First-principles data

r²SCAN with semicore states gives an O atom (bonded to 2 In, 1 Ga and 1 Zn at 1.88 to 2.31 Å) in amorphous multicomponent oxide with In, Ga and Zn cations in a mole ratio of 2:1:1 (pristine structure from quench run 6) (remark: such values missed their lab check; a learned potential made the glass) a ¹⁷O quadrupole coupling C_Q (eQV_zz/h) of 2.61 MHz. LAK on r²SCAN geometries gives an O atom (bonded to 2 In and 1 Zn; 3.45 Å from the defect) at an O vacancy (charge +2; the missing O was bonded to 2 In and 1 Ga; nearest metals In at 2.2 Å, Ga at 2.5 Å, In at 2.5 Å, Zn at 3.4 Å and In at 3.9 Å) in amorphous multicomponent oxide with In, Ga and Zn cations in a mole ratio of 1:1:2 (remark: such values missed their lab check; a learned potential made the glass; includes a lasting rearrangement of the glass) a ¹⁷O quadrupole coupling C_Q (eQV_zz/h) of 4.73 MHz. LAK on r²SCAN geometries gives an O atom (bonded to 2 In, 1 Ga and 1 Zn; 3.50 Å from the defect) at an O vacancy (charge +2; the missing O was bonded to 2 Ga and 1 Zn; nearest metals Ga at 1.9 Å, Ga at 2.0 Å, Zn at 2.7 Å, Zn at 2.8 Å and Zn at 3.2 Å) in a-InGaZnO4 cooled at a rate of 3 × 10¹² K/s (remark: such values missed their lab check; a learned potential made the glass; the sign means little, as η is near 1) a ¹⁷O quadrupole coupling C_Q (eQV_zz/h) of -2.23 MHz. r2SCAN meta-GGA predicts that an O atom (bonded to 2 Ga and 1 Zn; to 1 Ga and 2 Zn without the defect; 2.62 Å from the defect) at an O vacancy holding one H (charge -1; as H on metal; the missing O was bonded to 1 In, 1 Ga and 1 Zn; nearest metals Zn at 1.5 Å, Ga at 1.6 Å, In at 2.4 Å, Ga at 3.1 Å and Zn at 3.3 Å) in amorphous multicomponent oxide with In, Ga and Zn cations in a mole ratio of 1:3:2 (remark: such values missed their lab check; a learned potential made the glass; the structure isn't a minimum in HSE06; metals trap two of the electrons, and in HSE06 such forms are almost never as stable as charge +1) has a ¹⁷O quadrupole coupling C_Q (eQV_zz/h) of 5.66 MHz and an asymmetry parameter of the nuclear quadrupole interaction of 0.15. LAK on r²SCAN geometries gives an O atom (neighbours Ga at 1.89 Å (which has 4 O), In at 2.07 Å (4 O), In at 2.13 Å (5 O); 2.08 Å from the defect) at an O vacancy holding one H (charge +1; as H on metal; the missing O was bonded to 3 In and 1 Ga; nearest metals In at 2.1 Å, Ga at 2.1 Å, In at 2.4 Å, In at 2.6 Å and In at 3.3 Å) in amorphous In-Ga mixed oxide with a molar In-to-Ga ratio of 2:1 (remark: such values missed their lab check; a learned potential made the glass) a ¹⁷O quadrupole coupling C_Q (eQV_zz/h) of 4.81 MHz and an asymmetry parameter of the nuclear quadrupole interaction of 0.84. HSE06 on r²SCAN geometries predicts that an O atom (bonded to 1 In and 3 Zn; 3.97 Å from the defect) at interstitial H (charge -1; as H on metal; nearest metals Zn at 1.5 Å, Zn at 1.9 Å, Zn at 2.3 Å, In at 2.7 Å and Zn at 3.3 Å) in amorphous multicomponent oxide with In, Ga and Zn cations in a mole ratio of 2:1:2 (remark: such values missed their lab check; a learned potential made the glass; usually not the lowest form at this charge; includes a lasting rearrangement of the glass) has a ¹⁷O quadrupole coupling C_Q (eQV_zz/h) of 2.51 MHz. r2SCAN meta-GGA predicts that an O atom (bonded to 3 Ga; 3.36 Å from the defect) at interstitial H (charge +1; as a hydroxyl; nearest metals Ga at 2.3 Å, Ga at 2.4 Å, Ga at 2.5 Å, Ga at 2.7 Å and Ga at 3.1 Å) in Ga2O3 (amorphous) (remark: such values missed their lab check; a learned potential made the glass) has a ¹⁷O quadrupole coupling C_Q (eQV_zz/h) of 6.19 MHz and an asymmetry parameter of the nuclear quadrupole interaction of 0.45. r²SCAN with semicore states predicts that an O atom (bonded to 1 In and 2 Ga at 1.84 to 2.16 Å) in amorphous In-Ga mixed oxide with a molar In-to-Ga ratio of 3:1 (pristine structure from quench run 2) (remark: such values missed their lab check; a learned potential made the glass) has a ¹⁷O quadrupole coupling C_Q (eQV_zz/h) of 5.34 MHz. HSE06 on r²SCAN geometries gives an O atom (bonded to 3 In and 1 Zn; 3.92 Å from the defect) at interstitial H (charge +1; as a hydroxyl; nearest metals Zn at 2.4 Å, In at 2.5 Å, In at 2.7 Å, Ga at 3.0 Å and In at 3.0 Å) in amorphous multicomponent oxide with In, Ga and Zn cations in a mole ratio of 3:1:2 (remark: such values missed their lab check; a learned potential made the glass) a ¹⁷O quadrupole coupling C_Q (eQV_zz/h) of -2.79 MHz. HSE06 on r²SCAN geometries predicts that an O atom (bonded to 4 In; to 3 In without the defect; 3.02 Å from the defect) at interstitial H (charge -1; as H on metal; nearest metals In at 1.9 Å, In at 2.0 Å, In at 2.9 Å, In at 3.1 Å and In at 3.1 Å) in In2O3 (amorphous) (remark: such values missed their lab check; a learned potential made the glass; usually not the lowest form at this charge) has a ¹⁷O quadrupole coupling C_Q (eQV_zz/h) of -2.87 MHz. HSE06 on r²SCAN geometries gives an O atom (bonded to 1 In and 2 Ga at 1.81 to 2.17 Å) in amorphous In-Ga mixed oxide with a molar In-to-Ga ratio of 1:2 (pristine structure from quench run 2) (remark: such values missed their lab check; a learned potential made the glass) a ¹⁷O quadrupole coupling C_Q (eQV_zz/h) of 5.91 MHz. HSE06 on r²SCAN geometries predicts that an O atom (bonded to 1 In, 1 Ga and 1 Zn; 2.87 Å from the defect) at interstitial H (charge -1; as H on metal; nearest metals In at 1.7 Å, Ga at 2.5 Å, Ga at 2.6 Å, Zn at 3.2 Å and Ga at 3.3 Å) in amorphous multicomponent oxide with In, Ga and Zn cations in a mole ratio of 2:2:1 (remark: such values missed their lab check; a learned potential made the glass; usually not the lowest form at this charge; includes a lasting rearrangement of the glass; the sign means little, as η is near 1) has a ¹⁷O quadrupole coupling C_Q (eQV_zz/h) of 3.36 MHz.